Calculated properties

compound  symmetry  method  ρ [g/cm^3]  energy above the lowest-energy combination of other phases [meV atom⁻¹]  cohesive energy E_c [eV/atom]  electronic density of states at the Fermi level N(E_F) [per eV per atom]
YbZn₂Sb₂  P3̄m1, No. 164  r²SCAN  7.27  -42  2.55  0.27